1. Sn2CaPbO6 (No. 123): GGA-PBEsol (remark: doubtful) hole eff. mass (directional harmonic avg.) 1.416 mₑ
2. Zn4TeSSe2 (No. 8): GGA-PBEsol hole eff. mass (directional harmonic avg.) 0.272 mₑ, E − E(Pm order, 62% unlike pairs) -6.782 meV atom⁻¹
3. SnCrS2 (No. 166), 120° magnetic spiral: r²SCAN density of states within about 0.4 eV of the Fermi energy 0.326 states/eV per atom, largest on-site spin moment 2.711 μB, relative energy (ferromagnetic start = 0) 1.082 meV per Cr atom
4. Ba3ZrTi2O9 (Amm2): r²SCAN (remark: doubtful) hole eff. mass (directional harmonic avg.) 1.423 mₑ
5. AgCoTa (No. 63), uniaxial [010] strain of +1.6%: PET-MAD-S 1.6 (machine-learned potential) volume per atom 15 A^3/atom
6. Mo2Re2SSe7 (Cm), -0.8% uniaxial strain along [001]: r2SCAN+D3(BJ) density of states within about 0.4 eV of the Fermi energy 0.182 states/eV per atom, energy relative to the unstrained structure 0.598 meV atom⁻¹, uniaxial normal stress (compression negative) -1.212 GPa
7. BiSr2SbO2S3 (No. 2), P-1 atomic arrangement with 60% mixed pairs: vdW-DF-C09 computed band gap 1.3 eV
8. BaSrCo2Rh4In8 (P2/m): GGA-PBEsol (remark: without LO-TO splitting) top zone-centre optical mode 213 cm-1